DFT results

Formula & System & Theory & Remark & Result \\
\hline
the gas-phase reaction VBr3 → VBr2 + Br & - & ωB97M-V//PBE0-D3(BJ) & the program warned about an electronic state & reaction enthalpy for bond cleavage at 298 K 255.2 kJ/mol; Gibbs free energy of reaction at 298 K and 1 bar 220 kJ/mol; Gibbs free energy of reaction at 500 K and 1 bar 196 kJ/mol; Gibbs free energy of reaction at 700 K and 1 bar 172 kJ/mol \\
gas-phase reaction ZnMe2(PH3) → ZnMe2 + PH3 & - & CCSD(T)//PBE0-D3(BJ) & not checked against measurements; a ligand is only loosely held & reaction enthalpy for bond cleavage at 298 K 6.7 kJ/mol \\
the gas-phase reaction Ru(CO)4 → Ru(CO)3 + CO & - & r²SCAN-D4//PBE0-D3(BJ) & this method missed its lab check & reaction enthalpy for bond cleavage at 298 K 179.0 kJ/mol \\
gas-phase reaction Hf(iPr)(NMe2)3 → Hf(NMe2)3 + iPr & - & CCSD(T)//PBE0-D3(BJ) & not checked against measurements & reaction enthalpy for bond cleavage at 298 K 294.0 kJ/mol \\
gas-phase reaction SiCl(NMe2)3 → Si(NMe2)3 + Cl & - & PBE0-D3(BJ) & - & reaction enthalpy for bond cleavage at 298 K 485.8 kJ/mol; reaction entropy at 298 K and 1 bar 142 J/(mol K) \\
the gas-phase reaction Ti(CH2tBu)Cl3 → TiCl3 + CH2tBu & - & ωB97M-V//PBE0-D3(BJ) & unsure, as CCSD(T) disagrees & reaction enthalpy for bond cleavage at 298 K 197.0 kJ/mol; Gibbs free energy of reaction at 298 K and 1 bar 141 kJ/mol; Gibbs free energy of reaction at 500 K and 1 bar 101 kJ/mol; Gibbs free energy of reaction at 700 K and 1 bar 62 kJ/mol \\
gas-phase reaction Rh(allyl)(chd) → Rh(allyl) + chd & chd: 1,3-cyclohexadiene & PBE0-D3(BJ) & not checked against measurements & reaction enthalpy for bond cleavage at 298 K 242.8 kJ/mol; reaction entropy at 298 K and 1 bar 187 J/(mol K) \\
gas-phase reaction SbCl3(NMe3) → SbCl3 + NMe3 & - & ωB97M-V//PBE0-D3(BJ) & not checked against measurements & reaction enthalpy for bond cleavage at 298 K 59.3 kJ/mol; Gibbs free energy of reaction at 298 K and 1 bar 13 kJ/mol; Gibbs free energy of reaction at 500 K and 1 bar -21 kJ/mol; Gibbs free energy of reaction at 700 K and 1 bar -54 kJ/mol \\
gas-phase reaction Li(C5Me5) → Li + C5Me5 & - & CCSD(T)//PBE0-D3(BJ) & not checked against measurements & reaction enthalpy for bond cleavage at 298 K 311.2 kJ/mol \\
gas-phase reaction TaCl5(OH2) → TaCl5 + H2O & - & ωB97M(2)//PBE0-D3(BJ) & not checked against measurements & reaction enthalpy for bond cleavage at 298 K 72.4 kJ/mol \\
gas-phase reaction NI3 → NI2 + I & - & CCSD(T)//PBE0-D3(BJ) & not checked against measurements & reaction enthalpy for bond cleavage at 298 K 100.6 kJ/mol \\
the gas-phase reaction PtCl2(tmeda) → PtCl(tmeda) + Cl & tmeda: tetramethylethylenediamine & ωB97M(2)//PBE0-D3(BJ) & not checked against measurements & reaction enthalpy for bond cleavage at 298 K 401.8 kJ/mol \\
the gas-phase reaction ReO3Et → ReO3 + Et & - & r²SCAN-D4//PBE0-D3(BJ) & - & reaction enthalpy for bond cleavage at 298 K 314.2 kJ/mol \\
gas-phase reaction Si(iPr)(NMe2)3 → Si(NMe2)3 + iPr & - & ωB97M-V//PBE0-D3(BJ) & - & reaction enthalpy for bond cleavage at 298 K 364.0 kJ/mol; Gibbs free energy of reaction at 298 K and 1 bar 296 kJ/mol; Gibbs free energy of reaction at 500 K and 1 bar 251 kJ/mol; Gibbs free energy of reaction at 700 K and 1 bar 206 kJ/mol \\
the gas-phase reaction GeMe3(CH2Ph) → GeMe3 + CH2Ph & - & r²SCAN-D4//PBE0-D3(BJ) & - & reaction enthalpy for bond cleavage at 298 K 259.6 kJ/mol \\
gas-phase reaction Sr(mmp)2 → Sr(mmp) + mmp & mmp: 1-methoxy-2-methyl-2-propoxo & CCSD(T)//PBE0-D3(BJ) & not checked against measurements & reaction enthalpy for bond cleavage at 298 K 451.2 kJ/mol \\